Computed values

With r²SCAN, we obtain for the barium palladium arsenide BaPd4As2 [Cmmm, orthorhombic] an absorption of a small sphere in water (400 to 700 nm) of 21 μm²/μm³ and an absorption of a small sphere in water (700 to 1350 nm) of 9.2 μm²/μm³.

Calculations on Pt4Sn5 intermetallic [P6_3/mmc, hexagonal] with r²SCAN yield an absorption of a small sphere in water (400 to 700 nm) of 14 μm²/μm³ and an absorption of a small sphere in water (700 to 1350 nm) of 5.8 μm²/μm³.

Calculations on Zr2WSi2 [P4/mbm] with r²SCAN yield an absorption of a small sphere in water (400 to 700 nm) of 13 μm²/μm³ and an absorption of a small sphere in water (700 to 1350 nm) of 4.3 μm²/μm³.

Calculations on the praseodymium aluminum germanide Pr2Al3Ge4 [Cmce, orthorhombic] with r²SCAN yield an absorption of a small sphere in water (400 to 700 nm) of 9.4 μm²/μm³ and an absorption of a small sphere in water (700 to 1350 nm) of 3.1 μm²/μm³.